First-principles data

compound; symmetry; case; method; remark; electron effective mass [m₀]; expt.
monoclinic InSe; C2/m; -; r2SCAN+D3(BJ); doubtful; 0.25; InSe (phase not stated): electron mass 0.143 m_e
Pb2ZrTiO6; I4/m; -; PBE+U; -; 0.29; -
orthorhombic CsPbBr3; Pnma; +2% uniaxial strain along [100]; r2SCAN+rVV10; -; 0.71; -
barium scandium tantalum oxide Ba2ScTaO6; Pmm2, No. 25; (010) biaxial strain, ε = -1%; DFT (PBEsol); doubtful; 0.42; -
CuAu-ordered AsGa2P; P-4m2, No. 115; -; PBE+D3; -; 0.06; -
tin cadmium fluoride SnCdF4; R-3m, No. 166; -; DFT (PBEsol); -; 0.54; -
lutetium vanadium oxide LuVO4; P2_1, No. 4; with the lattice vectors of LuNbO4; PW91; -; 2.30; -
magnesium hafnium titanium sulfide Mg4HfTiS8; P222_1, No. 17; -; r2SCAN meta-GGA; -; 1.31; -
sinoite (N2OSi2); -; -; revPBE+D3; -; 0.62; -
GeO6Sc2Zn; I4/m, No. 87; with the lattice vectors of ZnGa2GeO6; r2SCAN+rVV10; -; 1.96; -
scandium tantalum oxide ScTaO4; Cmmm, No. 65; -; WC; doubtful; 0.86; -
YAlN2; P-6m2; -; LAK; -; 0.18; -
NbS2Cl2; C2/m; -1.2% uniaxial strain along [001]; WC; doubtful; 2.35; -
CdSn5O6; Cm; -; r2SCAN+rVV10; -; 0.41; -
GaGeO7ScSi; P1, No. 1; (001) biaxial strain, ε = -3%; r2SCAN meta-GGA; -; 0.49; -
In4SSe2Te; P3m1, No. 156; -; PBE+D3(BJ); -; 0.07; -